DFT results

* amorphous SiO2 with 2.1 OSiMe3 and 2.1 OH per nm², O atom (in C2HF3O2; bonded to C, and to Si of the surface) of reacted CF3COOH (turned into C3H4F3O2 (with CH3 from the slab, on Si)), coverage 0.69 per nm²: PBEsol ΔSCF on r²SCAN+rVV10 geometries (remark: not checked against measurements; one small patch, and a learned potential made the glass; the surface is metastable, as it has a lower form; other products may be lower) O 1s core-electron binding energy shift (ΔCEBE) relative to O bound to C in an isolated CF₃COOH molecule -2.39 eV
* HfC (Fm-3m, #225), F at a vacancy trap on the Hf sublattice, F at Hf vacancy, 5 Hf and 1 C neighbours, host C displaced off lattice sites, vacancy formation included, F from HF releasing H₂, elemental Hf reference: r²SCAN+rVV10 on rescaled r²SCAN geometries (remark: not checked against measurements) dissolution energy neglecting zero-point vibrations 6.67 eV, E_sol incl. r2SCAN ZPE 6.60 eV